Simulation summary

compound & symmetry & functional & result \\
\hline
ordered Mg$_{0.5}$Cd$_{0.5}$O & No. 166 & r2SCAN meta-GGA & bulk modulus B 154 GPa \\
CsLaZnTe$_{3}$ & No. 63 & r2SCAN meta-GGA & maximum directional lattice thermal conductivity at 300 K from the Boltzmann transport equation with r2SCAN 1.15 W/mK \\
BaLaCu$_{10}$ & No. 47 & r2SCAN meta-GGA & product of bulk resistivity and electron mean free path 14.7 10⁻¹⁶ Ω m²; resistivity–mean free path product along the most favorable axis 9.8 10⁻¹⁶ Ω m²; worst-axis ρλ product 20.6 10⁻¹⁶ Ω m²; degree of current spin polarization (negative when minority-spin dominated) 0.00 % \\
Mn$_{5}$Co$_{6}$Ga & No. 164 & r2SCAN meta-GGA & mass per unit volume 8.30 g cm⁻³; formation energy ΔE$_{cp}$ relative to the most competing phases 48 meV per atom; cohesive energy (E$_{coh}$) 4.10 eV atom⁻¹; DOS(E$_{F}$) 0.63 per eV per atom \\
Zn$_{2}$NI & No. 62 & r²SCAN+rVV10 & largest longitudinal-mode acousto-optic figure of merit 6.53 10⁻¹⁵ s³/kg; maximum n⁷p²/(ρv) for Brillouin scattering 115.1 10⁻⁹ m² s/kg; mean refractive index change per unit pressure 6.47 10⁻³ per GPa; highest photoelastic stress coefficient 8.20 per TPa \\
Ti$_{5}$As$_{3}$ & No. 62 & r2SCAN meta-GGA & root mean square Fermi velocity 1.49 10⁵ m/s; a-axis plasma frequency 1.63 eV; ω$_{p}$,b 1.62 eV; plasma frequency along the c axis 1.64 eV \\
Al$_{2}$CS & No. 164 & r²SCAN+rVV10 & mass per unit volume 2.64 g cm⁻³; formation energy ΔE$_{cp}$ relative to the most competing phases -28 meV per atom; cohesive energy (E$_{coh}$) 5.30 eV atom⁻¹ \\
barium indate & No. 61 & r2SCAN meta-GGA & magnetic moment per atom 0.00 μB/atom \\